Formula; Space group; Theory; Electron-phonon coupling strength λ; Mean free path le of conduction electrons at room temperature [nm]
C1 Mo2 N3 Ta2; #25; r²SCAN; 0.663; 4.696